Simulation summary

At the rev-vdW-DF2 level, CH₃CHOH adsorbed on the Rh(111) surface shows a smallest bond length between C of the adsorbate and Rh of the surface of 2.08 Å, a smallest bond length between O of the adsorbate and Rh of the surface of 2.23 Å, a largest C-H bond length inside the adsorbate of 1.11 Å, a C–C bond length in the adsorbate of 1.51 Å, an adsorbate C–O bond length of 1.47 Å and an adsorbate O–H bond length of 0.98 Å.